dielectric-dependent range-separated hybrid r²SCAN run on an adatom of Al on free-standing monolayer 1T-HfS2 (remark: a further charge may be stable) finished: stable charge state at midgap Fermi level = 1 e, upper limit of the stable charge-state range = 2 e, smallest stable q (signed) = 0.00 e
DFT (r2SCAN) run on zinc-blende aluminum phosphide [F4̄3m, No. 216], Co dopant on an Al site finished: Bader charge of the Co atom in charge state +1 = 0.48 e, Bader charge of the Co atom in charge state 0 = 0.57 e, Bader charge of the Co atom in charge state -1 = 0.63 e
DLPNO-CCSD(T)/CBS//B3LYP-D4 plus ωB97M-V/SMD solvation run on wet chemical oxidation of the Ge-Si bond in SiGe (cluster model Ge(SiH₃)(OH)₂-SiH₃) by aqueous H₂O₂, 1 further explicit water, etchant at 1 mol/L, multistep oxidation (remark: this method missed its lab check) finished: free energy of the pre-reaction complex with respect to the isolated reactants at 25 °C = 21.2 kJ/mol, G(TS1) − ΣG(isolated reactants) at 25 °C (Si–O bond formation and 2 H transfers) = 101.2 kJ/mol, Gibbs free energy change from the isolated reactants to the first intermediate, in which the bond remains intact, at 25 °C = 98.3 kJ/mol, Gibbs energy of the Ge–Si cleavage transition state (TS2) at 25 °C measured from the reactants at infinite separation = 106.4 kJ/mol, ΔG(INT2) vs. separated reactants (bond broken, site left vacant, 25 °C) = 36.8 kJ/mol, Gibbs energy of the third transition state relative to the separated reactants (Ge-O forms, O-O breaks and 2 H transfers, 25 °C) = 70.6 kJ/mol
harmonic transition-state theory on RPBE//rev-vdW-DF2 run on the reaction CH* → C* + H* on Rh(111) precovered with 6.0 I per nm², 1.01 nm² cell finished: log10 k_fwd (s⁻¹) at 200 °C = -0.7, log10 k_fwd (s⁻¹) at 300 °C = 1.8, log10 k_fwd (s⁻¹) at 400 °C = 3.5, log₁₀(k_−1/s⁻¹), reverse step, per site with θ = 1 for each reacting adsorbate, T = 300 °C = 7.6
r²SCAN+rVV10//rev-vdW-DF2 run on SiBr₂Cl₂* → SiBr₂Cl* + Cl* on Si-terminated TiSi(210) (b < c < a) (remark: not checked against measurements) finished: reaction energy E_rxn, non-interacting separate adsorbates = -1.73 eV
r²SCAN+rVV10 run on H/Ge(001)-(2×1), H-covered everywhere but the reaction site, reaction SiH3Cl(g) → SiH3* + Cl* (dissociative adsorption) at the two atoms of one dimer (bare Ge and bare Ge), 2.56 nm² cell (remark: not checked against measurements) finished: E_ads before reaction (negative = bound) = -0.39 eV, ΔE_rxn from the separated reactants to the product = -1.62 eV
optB88-vdW//rev-vdW-DF2 run on SiClF₂ surface species on a NbSi₂(101̄2) slab with silicon termination (remark: the same calculation in rev-vdW-DF2 missed its lab check) finished: reaction energy of formation from gaseous HF, SiH₄, HCl and H₂ = -4.18 eV
r²SCAN + harmonic transition-state theory run on oxygen vacancy near the a-SiO₂/a-InGaZnO₄ interface, 5.9 Å into the amorphous SiO2 from interface 2, total charge 0, reaction: Si-Si + HF → Si-F + H-Si (remark: one path at one site in one model; may include a change elsewhere in the stack; only H's modes are counted; no tunnelling; not checked against measurements) finished: reverse-rate isotope ratio, H over D, at T = 125 °C = 2.5, reverse-rate isotope ratio, H over D, at T = 400 °C = 1.8
ωB97M-V//PBE0-D3(BJ) run on the gas-phase reaction ZnCl(NMe2) → ZnCl + NMe2 (remark: not checked against measurements) finished: bond dissociation enthalpy (BDE) at 298 K = 275.1 kJ/mol, ΔrG (298 K, 1 bar) = 226 kJ/mol, ΔrG (500 K, 1 bar) = 192 kJ/mol, ΔrG (700 K, 1 bar) = 158 kJ/mol
PBEsol + Boltzmann transport with a constant mean free path run on filled beta-Mn-type Mo₃Re₂C, r2SCAN structure (remark: not checked against measurements) finished: transverse orbital magnetoresistance Δρ/ρ at Bλ = 100 T nm (averaged over three axes) = 4.7 %, transverse orbital magnetoresistance Δρ/ρ at Bλ = 1000 T nm (averaged over three axes) = 95 %, orbital magnetoresistance with field parallel to current (average of three axes, B times mean free path = 100 T nm) = 2.7 %, orbital magnetoresistance with field parallel to current (average of three axes, B times mean free path = 1000 T nm) = 35 %
DFT (r2SCAN) run on titanium disilicide [Fddd, No. 70], C54 structure, axes b < a < c, in shear on (001) along [110], other stresses relaxed finished: strain normal to the shear plane at 21% shear strain = 1.8 %, strain normal to the shear plane at 23.6% shear strain = 2.6 %, strain normal to the shear plane at 24.5% shear strain = 2.8 %, strain normal to the shear plane at 25.4% shear strain = 3.1 %, strain normal to the shear plane at 26.2% shear strain = 3.3 %, strain normal to the shear plane at 28% shear strain = 3.6 %
HSE06+rVV10 on r²SCAN+rVV10 geometries run on one Ca atom on free-standing graphene with a 21.8° tilt boundary of pentagons and heptagons (remark: not checked against measurements) finished: permeation barrier across the sheet, referenced to the landing site = 10.29 eV